Calculations on amorphous Cu20Al80 (melt-quenched) with DFT (PBEsol) (remark: a learned potential made the glass) yield a minimum Cu–Cu pair distance r_min of 2.40 Å, a separation of the closest Cu–Al pair of 2.38 Å and a minimum Al–Al pair distance r_min of 2.58 Å. Calculations on heavily Zn-doped GaN (P6₃mc) at a doping level of 9.2×10²⁰ cm⁻³ (2.08% of Ga replaced) (periodically repeated neutral dopants, lattice constants fixed at the undoped r2SCAN values, no SOC) with LAK on r2SCAN geometries (remark: the same calculation in HSE06 missed its lab check) yield a band-filling shift of the absorption edge for as many holes in the rigid bands of the dopant-free host of 0.227 eV, an optical m* (undoped host, RBA, same hole density p) of 1.47 m0 and an unscreened free-carrier plasma energy from rigid emptying of the undoped host's valence bands to the same hole concentration of 0.927 eV. Calculations on the gas-phase dissociative ionization e⁻ + Ru(C4H6)(CO)2 → Ru(CO)2⁺ + 1,3-C4H6 + 2 e⁻ (ligand: butadiene) with ωB97M-V//ωB97X-D3(BJ) (remark: not checked against measurements) yield a 0 K thermochemical limit for the reaction of 9.90 eV. With ωB97M-V/SMD//B3LYP-D4, we obtain for the aqueous cleavage of the Hf-O bond of Hf(OH)3-OAl(OH)2(H2O) (a cluster model of doped or mixed HfO2) by H3PO4 (3 additional explicit waters, etchant concentration 1 mol/L, via initial coordination of the entering group to the metal) (remark: this method missed its lab check; the metal has fewer neighbors than in many solids, so may react far more easily than its film; the metal may hold too few waters; ωB97M-V's barriers on metals are below measured ones; forms with a further bridge, which can be much lower, were left out) a contribution of the gas-phase electronic energy to Δ‡G at T = 25 °C of 122.1 kJ/mol, a continuum solvation contribution to the Gibbs energy of activation at 25 °C of -48.0 kJ/mol, a contribution of the zero-point energy change to the free energy of activation at 25 °C of -8.1 kJ/mol, a thermal enthalpy term ΔH‡_therm of the Gibbs energy of activation at 25 °C of -2.3 kJ/mol and an entropic contribution (−TΔS‡) to the Gibbs free energy of activation at 25 °C of 2.5 kJ/mol. Calculations on Ge on C's site in 4H-SiC in P63mc (4H polytype, hexagonal (h) C site, charge +2, 2 unpaired electrons, no free-carrier scattering, 1e20 defects/cm³, 300 K, relaxation-time approximation) with PBEsol (partly with r2SCAN force constants) + T-matrix and Boltzmann transport (remark: the same calculation in r2SCAN missed its lab check on dopants that give free carriers; the defect's scattering is probably a little low; leaves out scattering by the defect's spin or reorientation; rough, as its electronic state depends on the k-points; the force constants are rough; sensitive to a small gap between the defect's levels) yield a frequency up to which the spectral thermal conductivity integrates to 50% of κ_lat of 3.7 THz and a phonon MFP Λ at κ_cum/κL = 50% of 83 nm. Calculations on the ligand transfer O* + PCl3 → O-PCl2* + Cl*, which hands Cl to a top Zn atom (originally bonded to 3 O) on bare wurtzite ZnO(10-10) (1.34 nm² cell) with r2SCAN+rVV10 (remark: not checked against measurements) yield an energy of reaction, separated reactants to product of -2.97 eV. With HSE06 on r2SCAN geometries, we obtain for an O atom (bonded to 4 In; 2.39 Å from the defect) at an O vacancy (charge +2; the missing O was bonded to 4 In; nearest metals In at 2.1 Å, In at 2.4 Å, In at 2.6 Å, In at 2.6 Å and Zn at 3.4 Å) in amorphous In-Ga-Zn oxide (In:Ga:Zn = 10:1:1) (remark: such values missed their lab check; a learned potential made the glass) a nuclear quadrupole coupling constant C_Q of ¹⁷O of 2.38 MHz. Calculations on the gas-phase abstraction Ru(dmbd)(CO)3 + H → Ru(CH3C(CH2)C(CH2)CH2)(CO)3 + H2 (dmbd: 2,3-dimethylbutadiene) with r2SCAN-D4//ωB97X-D3(BJ) (remark: the same calculation in ωB97M-V missed its lab check on transition metals' reaction enthalpies) yield a ΔH of reaction at 298 K of -61.2 kJ/mol. With B3LYP-D4/C-PCM, we obtain for the sixth transition state in the aqueous cleavage of the Si-N bond of Si(NH2)(OH)2-NH2 (a cluster model of silicon nitride) by OH⁻ (3 further explicit waters, etchant at 1 mol/L, associative path; at this point: Si-N breaks) a distance between the central Si and the leaving N of 2.343 Å and a magnitude of the imaginary vibrational frequency of 169 cm⁻¹. With r2SCAN-D4//ωB97X-D3(BJ), we obtain for the H-loss channel forming WHF4⁻ in DEA to gaseous WH2F4 (remark: not checked against measurements) a 0 K thermochemical limit for the reaction of 0.17 eV. Calculations on chlorine substituting for oxygen in amorphous InGaZnO4 with a low density of 5.53 g/cm³ (on a threefold O site with Ga (1.81, 1.90 Å) and In (2.14 Å) neighbors in the defect-free host, Fermi energy at the conduction band edge, with respect to ½Cl2 and ½O2) with DD-PBE0 (remark: a learned potential made the glass; not checked against measurements; one site in one model; the ion has left its site, so it's more like an interstitial near a neutral vacancy) yield an energy of formation for charge state -1 of 2.04 eV. With r2SCAN meta-GGA, we obtain for V_O–H complex near the a-HfO2/a-InGaZnO4 interface (0.0 Å into the a-HfO2 from interface 1) (remark: one site in one model; the passivant doesn't stay bonded at the defect; its depth differs with its charge; this method missed its lab check) a length of the O-H bond, charge +3 of 0.997 Å, a harmonic O-H stretch wavenumber, charge state +3 of 3081 cm⁻¹, an O-H stretching-mode wavenumber including anharmonicity, charge state +3 of 2676 cm⁻¹, a harmonic O-D stretch wavenumber at charge state +3 of 2243 cm⁻¹ and an O-D local vibrational mode (LVM) frequency with anharmonic correction, charge state +3 of 2035 cm⁻¹. Calculations on an O atom (bonded to 1 Ga and 2 Zn; 1.71 Å from the defect) at interstitial H (charge +1; as a hydroxyl; nearest metals Zn at 2.3 Å, Ga at 2.5 Å, Zn at 2.5 Å, In at 2.6 Å and Zn at 2.9 Å) in amorphous In-Ga-Zn oxide (In:Ga:Zn = 1:1:4) with r2SCAN meta-GGA (remark: not checked against measurements; a learned potential made the glass; includes a lasting rearrangement of the glass; without the cell's charged background, about 0.2 eV higher per unit of positive charge; with the core hole its sign may differ) yield an initial-state contribution to the O 1s binding energy shift from the average over O atoms in the defect-free film of 0.06 eV and an initial-state O 1s core-level binding energy shift relative to the same atom in the defect-free structure of 0.53 eV. With RPBE//r2SCAN+rVV10, we obtain for an inhibitor layer of trimethoxy(propyl)silane (bound by Si(nPr)(OMe)3 → SiC6H15O3* + ½ H2) on bare Cu(111) (1.48 nm² cell) (remark: r2SCAN+rVV10 missed its lab check on layers' densities and losses; the full layer is bonded otherwise than a lone molecule; the full layer is unfavourable at 200 °C and 100 Pa; this layer may not form) a stepwise reaction energy per added molecule for a coverage increase from 1.3 to 2 molecules/nm² of 2.82 eV and a stepwise reaction energy per added molecule for a coverage increase from 2 to 2.7 molecules/nm² of 4.76 eV. Calculations on the reaction cyclo[CH(O)CHCHCHCHCH]* → CHCHCHCHCHCHO* on Rh(111) with optB88-vdW//rev-vdW-DF2 (remark: the same calculation in rev-vdW-DF2 missed its lab check) yield a barrier height from the adsorbed reactant to the transition state of 0.91 eV. Calculations on a boron substitutional on hafnium in 1T-hafnium disulphide in P-3m1, No. 164 with r2SCAN+rVV10 with HSE06 band edges (remark: this method missed its lab check) yield an E(+1/-1) - E_VBM of 0.45 eV and an E_CBM - E(+1/-1) of 1.41 eV.